DFT results

r2SCAN+U run on Ba2CoFe2O7 in P-421m, no. 113 finished: formation enthalpy = -2.02 eV per atom
r²SCAN run on Sr2MgIn2N4 in C2/m finished: formation enthalpy = -0.57 eV per atom